Q: What does r²SCAN give for Cu7Ag intermetallic (Fm-3m, no. 225)?
A: The Poisson's ratio (Hill average) is 0.333, the longitudinal speed of sound in a polycrystal is 4.926 km/s, the transverse speed of sound in a polycrystal is 2.466 km/s and the elastic Debye temperature is 357.4 K.

Q: What does r²SCAN give for CrFe4Rh intermetallic (F-43m, no. 216) (remark: doubtful)?
A: The Poisson's ratio (Hill average) is 0.299, the longitudinal speed of sound in a polycrystal is 6.040 km/s, the transverse speed of sound in a polycrystal is 3.233 km/s and the elastic Debye temperature is 457.1 K.